Calculated properties

Calculations on GaInLa2O6 (No. 12) with HSE06 yield a crystallographic density D_x of 7.181 g/cm³, a nearest-neighbor distance averaged over all atoms of 2.078 Å, a lattice parameter a of 9.783 Å, a b-axis lattice constant of 5.632 Å, a c-axis lattice parameter of 5.679 Å and a β (conventional cell) of 124.4 degrees.
With r²SCAN, we obtain for Pt8Fe2Mn (No. 12) a net magnetization of 1.2 μ_B/atom.